According to PBEsol, MgCd4Se2Te3 [R3m] has a formation energy of -0.53 eV/atom. At the HSE06 level, BaZnO2 [P3121] shows a formation energy of -2.11 eV/atom. According to PBEsol, the scandium sulfide Sc4S [R-3m] has a formation energy of -0.74 eV/atom. According to PBEsol, the magnesium cadmium titanium nitride Mg3CdTi4N8 [P1] has a formation energy of -1.23 eV/atom. At the vdW-DF level, intermetallic Ta2Pd4Hg3 [C2/m] (remark: doubtful: it includes the strain energy of another functional's geometry) shows a formation energy of -0.05 eV/atom. According to MACE-MPA-0 (machine-learned potential), TaMo2SeS5 [Cm] (remark: doubtful: it includes the strain energy of another functional's geometry) has a formation energy of -0.89 eV/atom. At the r²SCAN level, Ca2SnO4 [Pbam] shows a formation energy of -2.73 eV/atom. According to BLYP, Ta2CoIrGe2 [Pmc21] (remark: doubtful: it includes the strain energy of another functional's geometry) has a formation energy of -0.18 eV/atom.